Computed values

ordered In$_{0.4}$Ga$_{0.6}$P in #8, +1.2% uniaxial deformation along [010] by DFT-PBEsol → m$_{e}$* 0.08 m₀
ordered Ta$_{0.5}$Nb$_{0.5}$Al$_{3}$ in #65 by DFT-r2SCAN → V/N 15.7 Å^3/atom
Na2NbVS4 in P-6m2 by PBEsol+DMFT → largest long-lived d-shell local moment in the paramagnetic state 0.102 Bohr magnetons, instantaneous d-shell moment (maximum over sites) 1.860 Bohr magnetons
CuTiHf in #129 by OFR2 → density of states N(E) averaged over approximately E$_{F}$ ± 0.2 eV 0.549 states/eV per atom
GdKTe$_{2}$ in #166 by DFT-r2SCAN → largest single-site spin moment (m$_{max}$) 6.783 Bohr magnetons
Mg3OSe2 in Immm by DFT-HSE06 → V/N 16.5 Å^3/atom
TaLaN$_{2}$O in #99 by DFT-HSE06 → V/N 13.5 Å^3/atom
Zn$_{5}$Ag in #123 by WC → density of states N(E) averaged over approximately E$_{F}$ ± 0.2 eV 0.273 states/eV per atom
Al$_{3}$In$_{4}$P$_{3}$As$_{4}$ in #160, pressure: 4.5 GPa by SevenNet-0 (machine-learned potential) → V/N 23.9 Å^3/atom
ordered WPbS$_{2.5}$Se$_{1.5}$ in #156 by r²SCAN+rVV10 → cell parameter a 3.570 Å, unit cell dimension c 24.27 Å, mass per unit volume 7.311 g/cm³, average nearest-neighbour interatomic distance 2.588 Å, d$_{min}$(W–first shell) 2.476 Å, longest W–neighbour distance in the first coordination sphere 2.581 Å
TaVSi in #139 by PET-OMAD-S (machine-learned potential) → single-crystal elastic constant C11 182.8 GPa, single-crystal elastic constant C12 194.3 GPa, single-crystal elastic constant C13 108.5 GPa, single-crystal elastic constant C33 366.6 GPa, single-crystal elastic constant C44 56.00 GPa
Sb$_{4}$SeO$_{7}$ in #2 by r²SCAN+D3(BJ) (remark: doubtful: the gap is so narrow that the bands may be inverted) → directional harmonic mean hole mass ⟨1/m$_{h}$*⟩⁻¹ 0.908 m₀